| Crystal | Space group | Case | Functional | Remark | Result |
|---|---|---|---|---|---|
| bare Ge(100) in the p(2×2) buckled-dimer reconstruction | - | O atom (bonded to H and C; donating an H bond to O) of intact adsorbed hexafluoroacetylacetone (enol), adsorbed at an areal density of 0.78/nm² | r2SCAN+rVV10 | - | d_O-H 0.97 angstrom; d_O-C 1.42 angstrom; hydrogen-bond distance from the donated H to the O acceptor 2.11 angstrom; z coordinate relative to the highest non-hydrogen atom of the slab without adsorbate 1.8 angstrom |
| interstitial O in amorphous In-Ga-Zn oxide (In:Ga:Zn = 1:4:1) | - | at a site where it rests at charge 0 as a peroxide ion, with O bonded to Ga at 1.94 Å, In at 2.22 Å, and O bonded to Ga at 1.93 Å, Ga at 2.27 Å | DD-PBE0 | a learned potential made the glass; not checked against measurements, and a related check on crystals missed; a single hole may be bound too weakly; one site in one model; a lower form of another sort isn't counted | effective electron correlation energy (U) -0.52 eV |
| indium gallium oxide (amorphous, 1 In per 5 Ga) | - | Ga atom (bonded to 6 O; 3.67 Å from the defect) at an O vacancy holding one H (charge +1; as H on metal; the missing O was bonded to 1 In and 2 Ga; nearest metals Ga at 1.7 Å, Ga at 1.8 Å, In at 2.6 Å, Ga at 3.3 Å and In at 3.7 Å) | r²SCAN | such values missed their lab check; a learned potential made the glass | C_Q(⁷¹Ga) -30.6 MHz; EFG asymmetry parameter η 0.26 |
| H₂O surface species on a NiAl(100) slab with aluminum termination | - | - | r2SCAN+rVV10//rev-vdW-DF2 | the same calculation in rev-vdW-DF2 missed its lab check | adsorption energy E_ads (negative = bound) -1.01 eV |
| SiCl₄ adsorbate on RuSi(110) in the CsCl structure, terminated by both Ru and Si, carrying 12.3 preadsorbed F per nm² | - | A = 0.97 nm² | optB88-vdW//rev-vdW-DF2 | the same calculation in rev-vdW-DF2 missed its lab check on clean surfaces; the surface itself rearranges; the layer rearranges into a lower form than its reference; an adsorbed state may be short-lived; the layer has a lower arrangement that the search missed; may include a further rebuilding of the surface | adsorption energy E_ads (negative = bound) -0.50 eV; change in adsorbate binding energy from the clean surface (positive = weakened, negative = strengthened) 0.00 eV |
| Mo | Im3̄m | ordered alloy with osmium at a site fraction x = 1/16 on the molybdenum sublattice, Mo₁₅Os cell in Pm-3m, no net charge, uniaxial-stress tension in [100], other stress components zero | r²SCAN | - | volumetric strain at a tensile strain of 12.5% 4.8 %; volumetric strain at a tensile strain of 13.8% 4.9 %; volumetric strain at a tensile strain of 15% 4.7 % |
| clean NiSi(010) (Pnma setting, b the shortest axis) | - | surface Ni atom (bonded to H and 4 Si, and to Si of the adsorbate; 0.2 Å above the adsorbate-free surface's top heavy atom) beside intact adsorbed SiH3(NMe2), adsorbed at an areal density of 0.89/nm² | RPBE ΔSCF on r2SCAN+rVV10 geometries | its lab check passed, but had no case like this; the thin slab distorts; the surface is metastable, as it has a lower form | Ni 2p3/2 CLS relative to the substrate component 0.01 eV |
| Si-O bond cleavage in SiF-O by aqueous HF, at a vertex of the Si₆O₉ prism on the lateral edge between its two triangles, other vertices bearing H (SiO₂ cluster model) | - | 3 extra explicit H2O, [etchant] = 1 M, associative pathway | ωB97M-V/C-PCM//B3LYP-D4 | this method missed its lab check | relative Gibbs energy of the pre-reactive complex (25 °C, separated reactants as zero) 30.6 kJ/mol; free energy of TS1 (Si–F formation with H transfer) relative to the isolated reactants at 25 °C 51.2 kJ/mol; free energy of intermediate 1 (adduct) at 25 °C with respect to the separated reactants 43.5 kJ/mol; free energy of the second transition state (formation of the Si–O bond) relative to the isolated reactants at 25 °C 66.5 kJ/mol; G(INT2, adduct) − G(separated reactants) at 25 °C 63.6 kJ/mol; Gibbs free energy of the third intermediate (adduct) relative to the separated reactants at 25 °C 47.3 kJ/mol |